Crystal & Symmetry & Method & Result \\
\hline
tetragonal TaVW$_4$ & P4/mmm, #123 & r2SCAN & B$_0$ 279 GPa \\
LaInO3 & P21/m & r2SCAN + SOC & SOC-induced valence-band spin splitting 0.00 meV; spin-splitting coefficient α$_{VB}$ 0.00 eV Å; energy separation of the spin-split conduction bands 0.00 meV; linear spin-splitting coefficient of the conduction band 0.00 eV Å \\
rhombohedral CeFrS$_2$ & R$\bar{3}$m, #166 & HSE06 & computed smallest direct gap 2.81 eV \\
Ag4GeO5 & I4 & r2SCAN + SOC & SOC-induced valence-band spin splitting 41 meV; energy separation of the spin-split conduction bands 0.00 meV; linear spin-splitting coefficient of the conduction band 0.14 eV Å \\